Computed values

HSE run on trigonal In3GaTeSe3 (space group P3m1), +2.4% (0001) biaxial strain (remark: doubtful: the gap is so narrow that the bands may be crossed or inverted) finished: theoretical bandgap energy = 0.12 eV
LDA run on NaMoO3 (space group R-3c), +1% biaxial strain in the (0001) plane finished: theoretical bandgap energy = 0.00 eV
HSE06@PBE run on cubic double perovskite strontium zinc tungstate, under 2 GPa finished: theoretical bandgap energy = 4.81 eV
BLYP run on tetragonal BaCaHf2O6 (space group P4/mmm) finished: theoretical bandgap energy = 3.54 eV
GGA-PBEsol run on NaTl-type lithium aluminide, -0.75% (001) biaxial strain finished: theoretical bandgap energy = 0.00 eV [measured: unstrained LiAl (NaTl type, Fd-3m): band gap = 0 eV (metallic, no gap)]
HSE06@PBE run on tetragonal W3MoO12 (space group P4), -3% (001) biaxial strain finished: theoretical bandgap energy = 2.65 eV
PBE0@PBE run on orthorhombic WMoO6 (space group Imma), uniaxial strain ∥ [010]: +1.5% finished: theoretical bandgap energy = 2.39 eV
PBE+D3(BJ) run on orthorhombic TaWMo2Se8 (space group Pmm2), +2.4% (010) biaxial strain finished: theoretical bandgap energy = 0.00 eV